DFT results

When W substituting for Ga, with H added, near the a-SiO2/a-InGaZnO4 interface (distance from interface 1 into the amorphous InGaZnO4: 2.7 Å) is calculated with TASK (remark: one site in one model; one charge is only metastable; the glass itself may hold the carrier; the same calculation in HSE06 missed its lab check), the (+1/0) charge transition level above the a-InGaZnO4 VBM is 2.91 eV.